According to r2SCAN+rVV10//rev-vdW-DF2, SiI2N(C(CH3)(NCH3))(CH3) adsorbed on Sc/Si-terminated ScSi(010) (axes c < a < b) (remark: the same calculation in rev-vdW-DF2 missed its lab check; the program warned about an electronic state; some starts fell apart, so it may be short-lived) has a formation energy relative to CH4(g), NH3(g), SiH4(g), HI(g) and H2(g) of 0.77 eV.
At the transition-state theory on rev-vdW-DF2//r2SCAN+rVV10 level, H2O adsorbed on a full inhibitor layer of methanesulfonic acid (bound by MeSO3H + OH* → CH3SO3* + H2O; 4.2 per nm²) on a-HfO2 (6.7 OH/nm²) (lateral cell area 1.19 nm², under 10 Pa of gas) (remark: r2SCAN+rVV10 missed its lab check on layers' densities and losses; one patch of a glass that a learned potential made) shows a log₁₀ of the equilibrium fractional surface coverage of the undissociated molecule at 250 °C, reactions excluded of -5.0.
At the HSE06 level, an O atom (bonded to 3 Si at 1.77 to 1.80 Å; 1.8 Å from the defect's centre; 0.1 Å into the amorphous SiO2 from the interface) at a Si dangling bond (backed by three O) (charge +1; 1.5 Å into the amorphous SiO2 from the interface) in a stack of SiO2 on Si(001) (model 2) (remark: one small model of the interface) shows a ground-state IAO charge of O of -0.84 e.
At the HSE06 (relaxed in HSE06) level, the F_O defect in melt-quenched amorphous InGaZnO4 (quench rate: 270 K/ps) (where the removed O had bonds to Ga (1.88 and 2.22 Å) and In (2.18 and 2.30 Å)) (remark: a learned potential made the glass; not checked against measurements; one site in one model; may include the glass's own relaxation; includes a lasting rearrangement of the glass) shows an E_c − ε(+/-) of -0.31 eV.
According to LDA, polar orthorhombic Hf0.5Zr0.5O2 containing Sn on 6.25% of cation sites and uncompensated V_O on 1.56% of O sites (zero pressure, single Hf15Zr15Sn2O63 SQS realization, uniform (no nucleation or domain walls) switching through the tetragonal phase) (remark: the same calculation in r2SCAN+rVV10 missed its lab check; real films switch at far lower fields) has a homogeneous-switching coercive field from the path's steepest slope, forward of 11.7 MV/cm and an intrinsic coercive field for backward switching, from the steepest slope of the energy path of 7.6 MV/cm.
According to LAK on r2SCAN geometries, an In atom (bonded to 5 O; to 6 O without the defect; 3.33 Å from the defect) at an O vacancy holding two H (charge +2; as one H on metal and a hydroxyl; the missing O was bonded to 3 In and 1 Ga; nearest metals Ga at 1.8 Å, In at 2.3 Å, In at 2.3 Å, In at 2.3 Å and In at 3.5 Å) in a-InGaZnO (In:Ga:Zn = 5:1:3) (remark: such values missed their lab check, which had only other elements; a learned potential made the glass) has a ¹¹⁵In NMR quadrupolar coupling parameter C_Q of 314 MHz.
At the r2SCAN+rVV10 level, the tetragonal polymorph of ZrO2 (P42/nmc) with 6.25% of its cation sites taken by Sr and 6.25% by Mo (zero pressure, one Zr28Sr2Mo2O64 SQS) shows a cell volume normalised by the number of cation sites of 34.32 Å³.
At the PBE0-D3(BJ)//ωB97X-D3(BJ) level, the reaction SnF2(OH)2(g) + e⁻ → SnF2(OH)(g) + OH⁺(g) + 2e⁻ (remark: not checked against measurements) shows a thermochemical reaction threshold ΔE(0 K) of 16.48 eV.
At the rev-vdW-DF2 level, Si2Cl6 on Co/Si-terminated CoSi2(110) (remark: this method missed its lab check on binding energies) shows a ΔG of adsorption at 200 °C and a pressure of 10 Pa, harmonic adsorbate model of 0.73 eV, a ΔG of adsorption at 300 °C and a pressure of 10 Pa, harmonic adsorbate model of 0.99 eV and a ΔG of adsorption at 400 °C and a pressure of 10 Pa, harmonic adsorbate model of 1.25 eV.
According to LAK ΔSCF on r2SCAN geometries, an O atom (bonded to 1 Al at 1.81 Å and 2 Ti at 1.88 to 1.97 Å; 3.0 Å from the defect's centre; 1.8 Å into the amorphous Al2O3 from the electrode's outer plane) at interstitial O (2.1 Å into the amorphous Al2O3 from the electrode's outer plane) in a stack of amorphous Al2O3 between TiN(001) electrodes with 5.2 more O per nm² (remark: atoms' shifts narrowly missed their lab check; one small model of the interface; the stack has a lower, rebuilt form; includes a wider rearrangement of the stack; atoms move off their sites; the oxide's binding energies are probably too high) has a Fermi-level-referenced O 1s binding energy (calibrated with one measured line) of 530.25 eV.
According to a collision-limit estimate on r2SCAN-D4//PBE0-D3(BJ), the gas-phase reaction MoCl5(thf) → MoCl5 + THF (thf: tetrahydrofuran) (remark: not checked against measurements) has a log10 of the upper limit to the high-pressure-limit rate constant (s⁻¹) at 200 °C of 9.5, a log10 of the upper limit to the high-pressure-limit rate constant (s⁻¹) at 300 °C of 11.1 and a log10 of the upper limit to the high-pressure-limit rate constant (s⁻¹) at 400 °C of 12.2.
According to binary-encounter-Bethe (BEB) theory on Hartree-Fock orbitals with an ωB97M-V threshold, gaseous W(CO)3(PH3) (name: tricarbonyl(phosphine)tungsten) (remark: not checked against measurements; Hartree-Fock's electronic state may differ from DFT's) has a peak value of the total electron ionisation cross-section Q_ion of 18.6 Å² and an incident electron energy at maximum ionization cross section of 76 eV.